First-principles data

Within r2SCAN+rVV10 shifted to the HSE06 gap, tetragonal PaSrNa2S4 (No. 119) is found to have a refractive index at long wavelengths of 2.14, an electronic permittivity of 4.57, a refractive index at 589 nm of 2.24, a birefringence at long wavelengths of 0.038, a birefringence at 589 nm of 0.074 and an onset of direct absorption at 1 per μm of 2.39 eV. Gd3CuO6 (P-1) was studied in r2SCAN shifted to the HSE06 gap, where its refractive index at long wavelengths equals 2.24, its electronic permittivity equals 5.03, its refractive index at 589 nm equals 2.43, its birefringence at long wavelengths equals 0.393, its birefringence at 589 nm equals 0.586 and its onset of direct absorption at 1 per μm equals 2.59 eV. C5H9ErN2O8 (C2221) was studied in r2SCAN+rVV10 shifted to the HSE06 gap, where its refractive index at long wavelengths equals 1.59, its electronic permittivity equals 2.54, its refractive index at 589 nm equals 1.61, its birefringence at long wavelengths equals 0.059, its birefringence at 589 nm equals 0.061 and its Abbe number equals 51. Within r2SCAN+rVV10 shifted to the HSE06 gap, C12H8Br2N2O2 (P21/c) is found to have a refractive index at long wavelengths of 1.90, an electronic permittivity of 3.62, a refractive index at 589 nm of 2.00, a birefringence at long wavelengths of 0.397, a birefringence at 589 nm of 0.456 and a Abbe number of 8.8. Within r2SCAN shifted to the HSE06 gap + SOC, rock-salt barium polonide is found to have a refractive index at long wavelengths of 2.53, an electronic permittivity of 6.41, a refractive index at 589 nm of 3.01, an onset of direct absorption at 1 per μm of 1.87 eV, a calculated onset above band gap of 0.53 eV and an onset of direct absorption at 10 per μm of 2.35 eV. tetragonal CuY2O4 (No. 139) was studied in r2SCAN shifted to the HSE06 gap, where its refractive index at long wavelengths equals 2.21, its electronic permittivity equals 4.86, its refractive index at 589 nm equals 2.35, its birefringence at long wavelengths equals 0.446, its birefringence at 589 nm equals 0.616 and its Abbe number equals 8.7. hexagonal CoSr3N3 (No. 176) was studied in r2SCAN shifted to the HSE06 gap, where its refractive index at long wavelengths equals 2.75, its electronic permittivity equals 7.57, its refractive index at 589 nm equals 2.83, its birefringence at long wavelengths equals 0.866, its birefringence at 589 nm equals 1.351 and its onset of direct absorption at 1 per μm equals 1.19 eV. Cd2(C4O4)(OH)2 (Pbca) was studied in r2SCAN+rVV10 shifted to the HSE06 gap, where its refractive index at long wavelengths equals 1.86, its electronic permittivity equals 3.45, its refractive index at 589 nm equals 1.91, its birefringence at long wavelengths equals 0.240, its birefringence at 589 nm equals 0.275 and its Abbe number equals 21. MgMnF4 (Cmmm) was studied in r2SCAN+U shifted to the HSE06 gap, where its refractive index at long wavelengths equals 1.44, its electronic permittivity equals 2.06, its refractive index at 589 nm equals 1.44, its birefringence at long wavelengths equals 0.019, its birefringence at 589 nm equals 0.020 and its Abbe number equals 93. When MgMnF4 (phase not stated) is measured, the refractive index is 1.42 (at 589 nm, middle principal value). Within r2SCAN shifted to the HSE06 gap, CuAu3F9 (C2221) is found to have a refractive index at long wavelengths of 2.18, an electronic permittivity of 4.74, a refractive index at 589 nm of 2.73, a birefringence at long wavelengths of 1.001, a birefringence at 589 nm of 1.791 and an onset of direct absorption at 1 per μm of 1.95 eV. Within r2SCAN shifted to the HSE06 gap, rhombohedral PuAc3K4O8 (No. 166) is found to have a refractive index at long wavelengths of 1.85, an electronic permittivity of 3.43, a refractive index at 589 nm of 1.90, a birefringence at long wavelengths of 0.105, a birefringence at 589 nm of 0.134 and an onset of direct absorption at 1 per μm of 2.58 eV. monoclinic SnPu2Cl8 (No. 12) was studied in r2SCAN+rVV10 shifted to the HSE06 gap, where its refractive index at long wavelengths equals 1.92, its electronic permittivity equals 3.70, its refractive index at 589 nm equals 1.96, its birefringence at long wavelengths equals 0.128, its birefringence at 589 nm equals 0.144 and its Abbe number equals 31. Within r2SCAN shifted to the HSE06 gap, Cd(HF)(AsF6)2 (P21/c) is found to have a refractive index at long wavelengths of 1.42, an electronic permittivity of 2.01, a refractive index at 589 nm of 1.43, a birefringence at long wavelengths of 0.015, a birefringence at 589 nm of 0.015 and a Abbe number of 91. hexagonal SrBF10P (No. 189) was studied in r2SCAN shifted to the HSE06 gap, where its refractive index at long wavelengths equals 1.36, its electronic permittivity equals 1.86, its refractive index at 589 nm equals 1.37, its birefringence at long wavelengths equals 0.001, its birefringence at 589 nm equals 0.001 and its Abbe number equals 150. K3Li3MgBr8 (R-3m) was studied in r2SCAN+rVV10 shifted to the HSE06 gap, where its refractive index at long wavelengths equals 1.71, its electronic permittivity equals 2.94, its refractive index at 589 nm equals 1.74, its birefringence at long wavelengths equals 0.008, its birefringence at 589 nm equals 0.009 and its Abbe number equals 38. Within r2SCAN shifted to the HSE06 gap, CaZnO2 (P3121) is found to have a refractive index at long wavelengths of 1.84, an electronic permittivity of 3.39, a refractive index at 589 nm of 1.88, a birefringence at long wavelengths of 0.004, a birefringence at 589 nm of 0.004 and a Abbe number of 30.